Calculated properties

crystal & space group & case & functional & result & experiment \\
\hline
titanium chromium nitride (TiCrN2) & No. 123 & (110)-plane biaxial strain: +2.4% & optB86b-vdW & density of states within about 0.2 eV of the Fermi level 0.383 states/eV per atom; mean Fermi velocity 5.074 10⁵ m/s; spin polarisation near the Fermi level -5.81 %; largest spin moment on one atom 2.374 μB & - \\
Ga2AlN3 & Cm & -4.5% biaxial strain in the (100) plane & PBEsol+D3 & energy relative to the unstrained cell 55.06 meV/atom; mean in-plane stress, positive in tension -17.52 GPa & - \\
InGa3Se3S & No. 156 & - & PBE+D3(BJ) & energy of formation -0.56 eV per atom & - \\
intermetallic CoCu2Al & No. 71 & - & DFT-PBEsol & density of states within about 0.2 eV of the Fermi level 0.676 states/eV per atom; mean Fermi velocity 3.412 10⁵ m/s & - \\
SbNbC2 & - & sheet, +1.2% uniaxial strain in its plane, at right angles to a shortest lattice vector & HSE06@PBE & calculated smallest direct gap 2.280 eV & - \\
tetragonal SrTiO3 & No. 140 & - & DFT-PBE & energy of formation -3.14 eV per atom & SrTiO3 (cubic, Pm-3m): formation enthalpy -1684 kJ/mol \\
hafnium zirconium oxide (Hf3ZrO8) & No. 115 & pressure: 12 GPa & DFT-PBE & hole mass (harmonic mean over directions) 1.132 m_e & - \\
Ga2AlBN4 & No. 8 & pressure: 3 GPa & DFT-r2SCAN & mean electron mass 0.29 electron masses & - \\